r²SCAN+rVV10//rev-vdW-DF2 predicts that cyclo[CCHCH2CH2CHCHCHCH] adsorbed on an Al/Cu-terminated θ-CuAl2(101) slab (remark: the same calculation in rev-vdW-DF2 missed its lab check) has a ΔE_form (ref. CH4(g) and H2(g)) of 9.40 eV.
RPBE on r²SCAN geometries predicts that vacancy-mediated migration of Cr in Al3Ni2 (No. 164) (substitutional on the Al site, paired with V_Al) (remark: the same calculation in r2SCAN missed its lab check; an upper bound) has a Q at fixed vacancy concentration of 0.58 eV.
r²SCAN+rVV10 gives the reaction 1/2 I2(g) → I(surface) on I/Ru(10-10) with 1.1 I atoms nm⁻² adsorbed on the originally clean surface (surface area of 0.92 nm² per cell) (remark: this method missed its lab check; r2SCAN+rVV10's magnetism here may be an artefact) an avg. reaction energy, zero to current coverage of -2.58 eV.
hybrid DFT (HSE06) gives Si-site Mg paired with an interstitial Li atom in α-quartz silicon dioxide (charge +1, spin 1, about C2 symmetry, nucleus: Si with 4 O at 1.60 to 1.63 Å, 3.69 Å from the atom with the most spin, mean of 2 alike) (remark: the ground state is unsure; the isotropic part lacks core polarization) an isotropic hyperfine constant a(²⁹Si) of 1.57 MHz and a ²⁹Si dipolar hyperfine coupling T (A∥ = a_iso + 2T) of -0.20 MHz.
r²SCAN+rVV10 predicts that the reaction AlCl3(g) → AlCl2* + Cl* (dissociative adsorption) at the two atoms of one dimer (bare Si and bare Si) on 3C-SiC(001) (2×1), H-covered apart from the site (A = 1.52 nm² per surface cell) has a formed Al-Si bond length in the final state (FS) of 2.48 Å and a formed Cl-Si bond length in the final state (FS) of 2.07 Å.
HSE06 on r²SCAN geometries gives an O atom (bonded to 3 Ga; 2.94 Å from the defect) at interstitial H (charge -1; as a hydroxyl; nearest metals Ga at 2.4 Å, Ga at 2.5 Å, Ga at 2.5 Å, Ga at 2.7 Å and Ga at 2.8 Å) in non-crystalline In-Ga oxide of metal composition In:Ga = 1:5 (remark: such values missed their lab check; a learned potential made the glass; metals trap two of the electrons, and in HSE06 such forms are almost never as stable as charge +1) a C_Q(¹⁷O) of 5.44 MHz.
rev-vdW-DF2 predicts that the reaction Mo(cyclo[CCHCHCHCH])* → Mo* + cyclo[CCHCHCHCH]* on Si-terminated hexagonal MoSi2(10-11) (remark: this method puts whole depositions too far uphill) has a reaction energy relative to isolated adsorbed species, without coadsorbate interactions of 1.56 eV.
r²SCAN+rVV10//rev-vdW-DF2 predicts that SiH3CH3* → SiH2CH3* + H* on NbSi2(10-12), Si-terminated, 7.8 CH3 nm⁻² precoverage (in-plane cell area 1.53 nm²) (remark: the same calculation in rev-vdW-DF2 missed its lab check on clean surfaces' barriers; the surface itself rearranges; the layer rearranges into a higher form than its reference, and a lower one may exist; an adsorbed state may be short-lived; the barrier may be far too high, as the path may not begin at the reactant's lowest pose; may include a further rebuilding of the surface) has a reverse activation barrier from the separately adsorbed products of 0.48 eV.
optB88-vdW//rev-vdW-DF2 predicts that Mo(CH2CHCH2)4 on NH-precovered Mo(110) (9.1 NH/nm²) (in-plane cell area 1.75 nm²) (remark: the same calculation in rev-vdW-DF2 missed its lab check on clean surfaces; the layer rearranges into a higher form than its reference, and a lower one may exist; the layer has a lower arrangement that the search missed) has an adsorption energy E_ads (negative = bound) of -1.20 eV and a coverage-induced change in adsorption energy from the clean surface (positive if weaker) of 0.96 eV.
DFT (r2SCAN) predicts that an O atom (bonded to 3 In; 3.58 Å from the defect) at an O vacancy (charge 0; the missing O was bonded to 4 In; nearest metals In at 1.7 Å, In at 2.4 Å, In at 2.5 Å, In at 2.8 Å and Zn at 3.7 Å) in non-crystalline In-Zn oxide of metal composition In:Zn = 2:1 (remark: not checked against measurements; a learned potential made the glass; includes a lasting rearrangement of the glass; with the core hole its sign may differ) has an initial-state contribution to the O 1s binding energy shift from the average over O atoms in the defect-free film of 0.20 eV and an initial-state O 1s core-level binding energy shift relative to the same atom in the defect-free structure of 0.46 eV.
hybrid DFT (HSE06) gives Zr-site Os in m-zirconium dioxide (charge +2, spin 1, about C1 symmetry, nucleus: O with 1 Os at 1.88 Å and 2 Zr at 2.24 to 2.29 Å, 1.88 Å from the atom with the most spin) a net p-electron spin within the atom's projector augmented-wave sphere of 0.106 electrons.
PBE0-D3(BJ)/SMD//B3LYP-D4 predicts that the breaking of the Si-N bond in a cluster model of SiCN, SiF3-N(CH3)SiH3, on reaction with F⁻ in the aqueous phase (1 M etchant, 3 more waters treated explicitly, associative channel) (remark: this method missed its lab check; ωB97M-V's Si-N barriers are far below those from measured etch rates) has a ΔG‡(25 °C, largest rise from reactants or any earlier minimum) of 38.4 kJ mol⁻¹ and a per-bond log10 TST rate (rate in s⁻¹) for 1 M etchant at T = 25 °C of 6.1.
PBEsol on HSE06 geometries gives Cr on Hf's site in HfZrO4 (Pc) (polar orthorhombic phase, Hf and Zr in alternate (001) planes, charge -2, spin 2, about C1 symmetry, nucleus: Hf with 7 O at 2.04 to 2.29 Å, 3.69 Å from the atom with the most spin) (remark: hardly checked against measurements for such a metal; the isotropic part lacks core polarization) an A_iso(¹⁷⁷Hf) of 0.99 MHz and a ¹⁷⁷Hf anisotropic hyperfine parameter b (A∥ = a + 2b) of 0.08 MHz.
rev-vdW-DF2 predicts that zirconium(IV) sulfide (ZrS2) (No. 164) (1T, tensile strain along [0001] with all other stresses allowed to relax) (remark: the same calculation in r2SCAN+rVV10 missed its lab check) has an ideal tensile strength σ_ideal at the first Cauchy stress maximum of 1.63 GPa.
DFT-PBEsol gives the band of the antisymmetric deformation of CH3 bonded to Ga (2 modes per cell) at the reacting site after the step AlMe2* → AlMe* + Me* (earlier: AlMe3 monomer dissociates at its bond to Me) on uncovered amorphous InGaZnO4 (in-plane cell area of 1.2 nm²) (remark: such values missed their lab check in r2SCAN+rVV10; one small patch, and a learned potential made the glass; the product may have lower forms) an intensity-weighted average harmonic wavenumber of 1380 cm-1.
RPBE gives niobium mononitride (NbN) (No. 225) (at a constant hydrostatic tensile stress of 2 GPa) (remark: in r2SCAN the structure is unstable, or nearly so, even before it's strained) a unit-cell parameter a of 4.452 Å. When NbN (δ, cubic, Fm-3m) at ambient pressure is measured, a = 4.39 Å.
ωB97M-V/C-PCM//B3LYP-D4 with no outer waters gives the aqueous equilibrium [CeF2(H2O)6]⁺ + F⁻ ⇌ [CeF3(H2O)4] + 2 H2O (remark: the same calculation in ωB97M-V/SMD missed its lab check) a binding constant expressed as log10 K at 25 °C of 12.9.
HSE06 on r²SCAN geometries gives interstitial N at the threading screw (c-type) dislocation in AlN (P63mc) (Burgers vector [0001], line along [0001], lowest core structure found, one defect per 10.0 Å of line) (remark: not checked against measurements) a (-1/-3) transition level above the bulk valence band maximum for the defect in bulk material of 4.99 eV.
ωB97M-V/SMD//B3LYP-D4 with no outer waters predicts that aqueous [CeF4(OH)(H2O)2]⁻ (pentagonal bipyramidal, singlet) has a partial charge on Ce from IAO population analysis of 1.31 e, a mean IAO charge of the coordinated fluorine atoms of -0.55 e, a net IAO charge on coordinated hydroxide of -0.41 e, an average IAO charge per water ligand of 0.14 e and an IAO partial charge of the most positively charged hydrogen atom of 0.424 e.
r²SCAN on HSE06 geometries gives La-site Ge paired with O-site N in hexagonal lanthana (No. 164) (charge +1, spin 1/2, on the O site with 4 La at a mean 2.39 Å, about C1 symmetry, nucleus: O with 5 La at 2.41 to 2.90 Å and 1 N at 2.75 Å, 2.75 Å from the atom with the most spin) (remark: this charge is never the stable one) a CQ(¹⁷O) of 0.89 MHz and a Voronoi spin population of the atom of 0.130 electrons.
DFT (r2SCAN) gives Ti-site Ni in TiRu (No. 221) a net Bader charge of nickel of 0.00 e, a local magnetic moment on Ni of 1.16 μB, a relaxation volume of -3.4 Å3, a d_min(Ni-Ru) of 2.68 Å and a d_min(Ni-Ti) of 2.98 Å.
DFT (r2SCAN) predicts that In at the Σ27 (115)[1-10] symmetric tilt grain boundary in fcc Cu (one solute atom per 1.00 nm²) (remark: this method missed its lab check) has a ΔE_seg for the most stable segregation site, bulk Cu substitutional reference (negative = attractive) of -0.66 eV.
DFT (LDA) gives the AbA–BcB stacking of bilayer MoSSe with its Se-Mo-S sheets in Se-to-Se contact (P = 8 GPa along the layer normal, ABC notation starting at the bottom, uppercase for anion sites) (remark: not checked against measurements) a d_int (distance between the layers' facing atomic planes) of 2.622 Å, a potential step (top vacuum minus bottom vacuum) of -119.9 mV, an interlayer shear mode of rigid layers of 40.1 cm-1, a rigid-layer LBM frequency of 66.0 cm-1, a ΔEVB at K (two highest valence bands) of 165 meV and a V_top − V_bottom (mean electrostatic potential at each layer's atoms) of -109.8 mV.
r²SCAN+rVV10 gives the band of the Hf-Cl stretch of Cl bonded to Hf (one mode per cell) at the reacting site after the step O-H* + (O)2HfCl2* → (O)3HfCl* + HCl (earlier: HfCl4 binds at O-H and loses Cl as HCl, then the grafted group loses Cl as HCl to another O-H; one surface proton had also moved) on hydroxylated m-HfO2(001) surface at a bridging OH coverage of 7.6 nm⁻² (in-plane cell area of 1.1 nm²) (remark: the product may have lower forms) an average length of the bonds undergoing the stretching vibration of 2.359 Å, a Cartesian force constant of the bonded pair projected onto the bond axis of 13.7 eV/Å² and a share of the assigned vibration in the band of 77 %.